[MS2] NaAlGe in P4/nmm, (100) surface, 6.3 Å film (remark: doubtful): vacuum work function = 3.69 eV
[DFT-HSE06] (11-20) Cr2SbTe surface in P-6m2, d_slab = 6.0 Å (remark: doubtful: this k-mesh is coarse for a metal): vacuum work function = 4.65 eV
[DFT-r2SCAN] (110) EuSrO2 surface in P4/mmm, d_slab = 5.1 Å: vacuum work function = 2.10 eV
[DFT (LDA)] FeS, free-standing 2D crystal: vacuum work function = 5.05 eV
[DFT-PBEsol] (001) Mg2MnB6 surface in C2/m, d_slab = 12.3 Å: vacuum work function = 3.70 eV
[DFT-PBE] PdNi3Si4 in P21/m, (010) surface, 6.8 Å film: vacuum work function = 4.65 eV
[DFT-PBE] (110) alpha-MoSi2 surface in I4/mmm, d_slab = 4.6 Å: vacuum work function = 4.13 eV [expt.: MoSi2 (I4/mmm): work function 4.73 eV]
[revPBE] (10-10) Re2N surface in P6_3/mmc, d_slab = 9.9 Å: vacuum work function = 4.82 eV
[DFT (LDA)] (101) PdPb2 surface in I4/mcm, d_slab = 9.1 Å: vacuum work function = 4.26 eV
[DFT-PBEsol] (11-20) Al2CS surface in R3m, d_slab = 5.2 Å: vacuum work function = 4.46 eV
[DFT-r2SCAN] (10-10) YTaC2 surface in R-3m, d_slab = 5.6 Å: vacuum work function = 3.88 eV
[PBE+D3(BJ)] Sb, (10-11) thin film, about 11 Å thick, with bismuth in place of the outermost antimony (remark: doubtful: a label or description may not fit the structure that was computed): vacuum work function = 4.03 eV